compound; space group; method; result
tetragonal LaPd2O4; I4_1/a, tetragonal; r2SCAN; "5d orbital population per La atom (occupied states) 1.1; DOS-weighted average of E − EF over occupied La 5d states -3.66 eV; 4f orbital population per La atom (occupied states) 0.2; DOS-weighted average of E − EF over occupied La 4f states -2.44 eV; 4d orbital population per Pd atom (occupied states) 8.4; DOS-weighted average of E − EF over occupied Pd 4d states -2.78 eV"
Rb4PbP2S8; Ibam; r²SCAN+rVV10; "4p orbital population per Rb atom (occupied states) 6.0; band center ε_4p − E_VBM of occupied Rb states -10.17 eV; 6s orbital population per Pb atom (occupied states) 2.0; band center ε_6s − E_VBM of occupied Pb states -6.62 eV; 6p orbital population per Pb atom (occupied states) 1.4; 3p orbital population per P atom (occupied states) 2.8"
Rb2KCrBr6; P21/c; r²SCAN+U+rVV10; "4p orbital population per Rb atom (occupied states) 6.0; band center ε_4p − E_VBM of occupied Rb states -9.02 eV; 3p orbital population per K atom (occupied states) 6.0; band center ε_3p − E_VBM of occupied K states -11.91 eV; 3d orbital population per Cr atom (occupied states) 4.5; band center ε_3d − E_VBM of occupied Cr states -1.91 eV"
Ni3Pt; Imm2; r2SCAN; "3d orbital population per Ni atom (occupied states) 8.8; DOS-weighted average of E − EF over occupied Ni 3d states -2.16 eV; 5d orbital population per Pt atom (occupied states) 9.0; DOS-weighted average of E − EF over occupied Pt 5d states -4.17 eV"
orthorhombic Ta2Ni5; Ibam, orthorhombic; r2SCAN; "5d orbital population per Ta atom (occupied states) 4.1; DOS-weighted average of E − EF over occupied Ta 5d states -3.06 eV; 3d orbital population per Ni atom (occupied states) 8.8; DOS-weighted average of E − EF over occupied Ni 3d states -2.36 eV"
triclinic C15H15N3O5S; P-1, triclinic; r²SCAN+rVV10; "2p orbital population per N atom (occupied states) 3.7; band center ε_2p − E_VBM of occupied N states -6.45 eV; 3p orbital population per S atom (occupied states) 1.5; band center ε_3p − E_VBM of occupied S states -6.72 eV"
Sr2LuRhO6; P21/c; r2SCAN; "5d orbital population per Lu atom (occupied states) 1.4; DOS-weighted average of E − EF over occupied Lu 5d states -3.38 eV; 4f orbital population per Lu atom (occupied states) 14; DOS-weighted average of E − EF over occupied Lu 4f states -2.46 eV; 4d orbital population per Rh atom (occupied states) 6.7; DOS-weighted average of E − EF over occupied Rh 4d states -4.39 eV"
monoclinic MnPaSeS2; P2_1/m, monoclinic; r2SCAN; "3d orbital population per Mn atom (occupied states) 5.3; band center ε_3d − E_VBM of occupied Mn states -3.71 eV; 6d orbital population per Pa atom (occupied states) 2.5; 5f orbital population per Pa atom (occupied states) 1.7; band center ε_5f − E_VBM of occupied Pa states -1.60 eV; 4p orbital population per Se atom (occupied states) 4.6"
HfTiMoAl; F-43m; r2SCAN; "3p orbital population per Al atom (occupied states) 2.5; DOS-weighted average of E − EF over occupied Al 3p states -2.52 eV"
orthorhombic C4H11NO2S; Pmn2_1, orthorhombic; r²SCAN+rVV10; "2p orbital population per N atom (occupied states) 4.3; band center ε_2p − E_VBM of occupied N states -3.99 eV; 3p orbital population per S atom (occupied states) 1.7; band center ε_3p − E_VBM of occupied S states -6.26 eV"
tetragonal RbK2PtO4; I-4m2, tetragonal; r2SCAN; "2p orbital population per O atom (occupied states) 4.9; band center ε_2p − E_VBM of occupied O states -2.32 eV"
tetragonal La2NiAu3Ga4; P-4m2, tetragonal; r2SCAN; "5d orbital population per Au atom (occupied states) 9.5; DOS-weighted average of E − EF over occupied Au 5d states -5.35 eV; 4s orbital population per Ga atom (occupied states) 1.2; DOS-weighted average of E − EF over occupied Ga 4s states -6.57 eV; 4p orbital population per Ga atom (occupied states) 2.3; DOS-weighted average of E − EF over occupied Ga 4p states -2.96 eV"
rhombohedral Pt6AgIn8; R-3, rhombohedral; r2SCAN; "5p orbital population per In atom (occupied states) 2.0; DOS-weighted average of E − EF over occupied In 5p states -3.81 eV"
triclinic C13H18N2O2S; P-1, triclinic; r²SCAN+rVV10; "2p orbital population per N atom (occupied states) 3.5; band center ε_2p − E_VBM of occupied N states -4.60 eV; 3p orbital population per S atom (occupied states) 1.5; band center ε_3p − E_VBM of occupied S states -7.33 eV"
monoclinic CoPdTe4; C2/m, monoclinic; r²SCAN+rVV10; "3d orbital population per Co atom (occupied states) 8.0; DOS-weighted average of E − EF over occupied Co 3d states -1.69 eV; 4d orbital population per Pd atom (occupied states) 9.1; DOS-weighted average of E − EF over occupied Pd 4d states -3.90 eV; 5s orbital population per Te atom (occupied states) 1.9; DOS-weighted average of E − EF over occupied Te 5s states -11.61 eV"
monoclinic C5H6N2OSe; P2_1/c, monoclinic; r²SCAN+rVV10; "2p orbital population per N atom (occupied states) 3.4; band center ε_2p − E_VBM of occupied N states -7.03 eV; 4p orbital population per Se atom (occupied states) 4.3; band center ε_4p − E_VBM of occupied Se states -1.32 eV"